Crystal; Symmetry; Case; Method; Volume [Å³ per atom]
GdV0.25Ga0.75O3; Pnma; chemically disordered alloy; r2SCAN+U; 11.3
(V0.375Al0.625)2O3; C2/c; chemically disordered alloy; r2SCAN+U; 9.1
(Ga0.25Al0.75)2O3; R-3c; chemically disordered alloy; DFT-r2SCAN; 8.8
GeTeSe (Se fraction 0.133); R3m; chemically disordered alloy; r2SCAN+rVV10; 26.7
NpAsSe; P2_1/m; -; DFT-r2SCAN; 23.7
InGaN2; Pmc2_1; -; DFT-r2SCAN; 13.3
CdZn4O5; I-4m2; -; DFT-r2SCAN; 12.6
La4Co3MnO12; P-1; -; DFT-r2SCAN; 11.5